Calculated properties

compound; symmetry; method; formation energy [eV per atom]
La₈FeCu₂; C2/m; DFT-r2SCAN; 0.05
Li₂BaZn₂Si₂; R-3m; DFT-r2SCAN; -0.40
YScNi₂Sb₂; Pm; DFT-r2SCAN; -0.97
Pd₆Ag₅Sn; P2/m; DFT-r2SCAN; -0.20
Sc12Ni5Al; Immm; DFT-r2SCAN; -0.35
Hf₂RhGe; P2₁/m; DFT-r2SCAN; -0.79
FeSn; Pmma; DFT-r2SCAN; 0.15
Ag₂SnTe₂; Pm; r2SCAN+rVV10; -0.07
Tl₂AlCr₂Te₆; C2/m; r2SCAN+rVV10; -0.41
BaScBi₂; C2/m; r2SCAN+rVV10; -0.89
BaYTe₂F; P4/mmm; r2SCAN+rVV10; -2.56
NaRaPS₄; P2₁/m; r2SCAN+rVV10; -1.27
Ba4Sr3Ca2; C2/m; DFT-r2SCAN; 0.00
SrIr₂GeSi; P4/nmm; DFT-r2SCAN; -0.78
Rb₂NaNp₃O₁₂; R-3m; DFT-r2SCAN; -2.56
MgAl₄S₇; Pmn2₁; DFT-r2SCAN; -1.25
Li₂TiN₂; P-3m1; DFT-r2SCAN; -1.23
Rb4Ag2BiAs; Amm2; r2SCAN+rVV10; -0.42
Pd₂Pt₂Zn; Immm; DFT-r2SCAN; -0.27
Tl₂InBr₃; R-3c; r2SCAN+rVV10; -0.83
C₁₁H₁₁N₃O₄; P-1; r2SCAN+rVV10; -0.30
BaPt2Al; Pmmn; DFT-r2SCAN; -0.98
Na₂GeP₂; Ibam; DFT-r2SCAN; -0.39
Na₂Al₂SnO₆; P-31m; DFT-r2SCAN; -2.50
YPdP; P21/m; DFT-r2SCAN; -1.37
RuS₃O₉; Cc; DFT-r2SCAN; -1.09
BaAgGa₂Al; I-4m2; DFT-r2SCAN; -0.39
Ta2NbRu; P4/mmm; DFT-r2SCAN; -0.31
MnCu14Si; Amm2; DFT-r2SCAN; -0.02
CePtIn₄; Cmcm; DFT-r2SCAN; -0.66
KLiZnSe₂; I-4m2; DFT-r2SCAN; -1.25
Co₄GaGe₃; R3; DFT-r2SCAN; -0.09